Q: What does r²SCAN+SOC give for the (001) facet of SrPo [Fm-3m] (6.8 Å thin film)?
A: The CBM depth below vacuum is 2.4 eV.

Task: estimate the r²SCAN result for a vanadium atom occupying a Nb lattice site in Sn5Nb [Pmma] (on 1 of 4 sublattice sites).
Answer: electronic DOS in a window of about ±0.4 eV centered on the Fermi energy 0.470 states/eV per atom

Task: estimate the HSE12 result for the (0001) surface of Ru4Rh3 [P63/m] (10.7 Å film).
Answer: electronic DOS in a window of about ±0.2 eV centered on the Fermi energy 0.824 states/eV per atom

Task: estimate the GGA-PBEsol result for the (111) facet of IrCa6Sr2 [Fm-3m] (6.5 Å thin film) (remark: doubtful).
Answer: vacuum work function 2.7 eV

Task: estimate the r²SCAN+SOC result for Zr(Hf)[0] (next to 4 C and 2 N) in ZrHf5C3N3 [Amm2] (supercell size: 24 atoms, reference: pure elements) (remark: doubtful: it includes the strain energy of another functional's geometry).
Answer: formation enthalpy 0.1 eV

Q: What does PET-OMat-S (machine-learned potential) give for LiPrGe [P-62m]?
A: The cell volume per atom is 23 Å³/atom.

Task: estimate the vdW-DF-C09 result for Sc substituting for Hf (16-fold site) in HfCr3 [C2/m] (1 in 9) (remark: doubtful: it includes the strain energy of another functional's geometry).
Answer: substitution energy E_sub 0.7 eV

Q: What does GGA-PBEsol give for YCaCuNa2S4 [P-42m]?
A: The m_e* is 0.47 mₑ.

Q: What does GGA-PBEsol give for the (100) facet of LaSe2 [Immm] (6.4 Å thin film)?
A: The vacuum work function is 4.1 eV.

Task: estimate the r²SCAN+D3(BJ) result for a freestanding sheet of SiBiTe3 [P-31m] (1-layer slab).
Answer: harmonic mean of the directional hole effective masses 0.816 mₑ

Q: What does r²SCAN+D3(BJ)-ATM give for the (101) facet of Au2Ti [I4/mmm] (12.7 Å thin film)?
A: The E_surf is 2.2 J m-2.

Task: estimate the GGA-PBEsol result for Ni2PtFe3 [Pmma].
Answer: cell volume per atom 12 Å³/atom

Q: What does HSE give for ZnLi4N2 [R-3m]?
A: The computed direct band gap is 3.110 eV.

Task: estimate the r²SCAN+D3(BJ) result for a freestanding sheet of GaIn7Se8 [R3m] (2L).
Answer: computed direct band gap 1.524 eV

Q: What does BEEF-vdW give for the (010) facet of Fe2CoSe4 [C2/m] (8.7 Å thin film) (remark: doubtful: it includes the strain energy of another functional's geometry)?
A: The E_surf is 0.5 J m-2.

Q: What does r²SCAN give for La2AsSe [I41/amd]?
A: The electronic DOS in a window of about ±0.4 eV centered on the Fermi energy is 0.416 states/eV per atom.